The reaction H* + H* → H2(g) (recombinative desorption) at the two atoms of one dimer (Si-H and Si-H) on hydrogen-passivated silicon (001) 2×1 surface at −1.5% strain parallel to the surface (2.29 nm² supercell) was studied in transition-state theory on rev-vdW-DF2//r2SCAN+rVV10 (remark: r2SCAN+rVV10 missed its lab check on barriers), where its log10(k/s⁻¹) at 400 °C equals -5.0, its log10(k/s⁻¹) at 600 °C equals -0.8, its log10(k/s⁻¹) at 800 °C equals 1.9 and its log10(k/s⁻¹) at 1000 °C equals 3.7.